Calculated properties

Formula  Symmetry  Case  Theory  Remark  Result
Mg4CdZnS6  P2/m  at 8 GPa  r²SCAN+D4  -  conduction-band effective mass 0.33 m₀
GaBPAs  R3m  -  PET-MAD-S 1.6 (machine-learned potential)  -  lowest q = 0 optical phonon frequency ν_opt (minus sign if imaginary) 105.6 cm^-1
perovskite TlMnF3  -  -2% uniaxial strain along [001]  HSE06 hybrid DFT  -  magnetic moment 0.0 μB per atom
Ga2AlSb2P  Imm2  -  PET-MAD-S 1.6 (machine-learned potential)  without LO-TO splitting  highest-frequency Γ mode without LO–TO splitting 378 cm^-1
Cs2SF2Br4  I4/mmm  -  r2SCAN meta-GGA  -  orientationally averaged effective hole mass (harmonic average) 1.376 m₀
Ta2Si  I4/mcm  +1.6% uniaxial strain along [100]  HISS  -  volume 16 Å3/atom
Ga3AlPAs3  Pmm2  +3% uniaxial strain along [100], other dimensions held  GGA-PBEsol  -  E_strained − E_unstrained 8.089 meV per atom; uniaxial stress (tension positive) 3.946 GPa
La2IrIn8  P4/mmm  -  GGA-PBEsol  -  near-Fermi-level density of states (DOS, window half-width ≈ 0.4 eV) 0.399 states/eV per atom
Na2MnSnSe4  I-4  -  r2SCAN meta-GGA  -  calculated bandgap energy 1.7 eV
Ge4SSe2Te  R3m  -  r²SCAN+rVV10+SOC  -  volume 23 Å3/atom
AuAg2Sn4  C2/m  +3% biaxial strain in the (001) plane  HSE06 hybrid DFT  -  calculated bandgap energy 0.0 eV
Ta2SnO6  C2/c  -2% uniaxial strain along [010]  DD-r²SCANH  -  calculated lowest direct bandgap 3.552 eV
Sb4S2SeTe3  Imm2  -  MACE-MPA-0 (machine-learned potential)  -  volume 29 Å3/atom
C42H24N16Te2  P-1  -  r²SCAN+D3(BJ)  -  volume 12 Å3/atom
Ta2MoO8  Cmm2  -  PET-MAD-S 1.6 (machine-learned potential)  without LO-TO splitting  highest-frequency Γ mode without LO–TO splitting 900 cm^-1
In3GaPAs3  P3m1  -1.5% biaxial strain in the (0001) plane  r2SCAN meta-GGA  -  E_strained − E_unstrained 5.369 meV per atom; avg. in-plane stress (+ = tension) -2.176 GPa
WNb2S6  P-6m2  -  GFN1-xTB (tight binding)  doubtful: it relaxed to a cell whose proportions differ from the given one's by over 8%  volume 17 Å3/atom
Cd3PCl3  Pm  -  DD-PBE0  -  calculated lowest direct bandgap 2.881 eV
Cu3Pd3In2SnSb  Pm  +0.5% biaxial strain in the (001) plane  r2SCAN meta-GGA  -  longest Sb–neighbour distance in the first coordination sphere 2.960 angstrom; perpendicular strain ε_⊥ along the (001) normal -0.465 %
Sn5C4O  Immm  +3% biaxial strain in the (001) plane  HSE06 hybrid DFT  -  calculated bandgap energy 0.0 eV
C6H3Cl2NO2  P2_1/m  at 4 GPa  r²SCAN+D3(BJ)  doubtful: two programs disagree under rVV10  orientationally averaged effective hole mass (harmonic average) 3.373 m₀
Sc6SnGeS4  C2/m  -2% uniaxial strain along [010]  HSE06 hybrid DFT  -  near-Fermi-level density of states (DOS, window half-width ≈ 0.4 eV) 0.405 states/eV per atom
Ba2GaAl  R3m  -  PET-OMat-S (machine-learned potential)  -  single-crystal elastic constant C11 44.38 GPa; single-crystal elastic constant C12 7.54 GPa; single-crystal elastic constant C13 -0.66 GPa; single-crystal elastic constant C33 -0.45 GPa; single-crystal elastic constant C44 0.06 GPa
BaSrNi2Zn2Ge4  C222  -  PBEsol+DMFT  -  largest local d moment surviving at long times in the paramagnet 0.089 Bohr magnetons; maximum instantaneous local moment of a d shell 0.974 Bohr magnetons; quasiparticle mass enhancement 1.216
Co2In  P6_3/mmc  -  AM05  doubtful: it includes the strain energy of another functional's geometry  E_f 0.3 eV atom⁻¹
Au6Sn5  C2/c  -  r2SCAN meta-GGA  -  near-Fermi-level density of states (DOS, window half-width ≈ 0.4 eV) 0.353 states/eV per atom
Cs2AuBi  Cmcm  -  WC  -  calculated bandgap energy 1.0 eV
Tl2PbBr4  C2/m  -3.6% uniaxial strain along [100], other dimensions held  r2SCAN meta-GGA  -  conduction-band effective mass 0.28 m₀
Au7Pb  Fm-3m  -  r2SCAN meta-GGA  doubtful  θ_D from the mean sound velocity 104.5 K
C4H9NO2Te  P-1  -  rVV10  -  volume 10 Å3/atom
Ga3Al5PAs7  Pm  +1.6% uniaxial strain along [001]  r2SCAN meta-GGA  -  orientationally averaged effective hole mass (harmonic average) 0.227 m₀; E_strained − E_unstrained 2.431 meV per atom; uniaxial stress (tension positive) 2.195 GPa
TlInBiH  P3m1  -  r2SCAN meta-GGA  -  calculated lowest direct bandgap 0.958 eV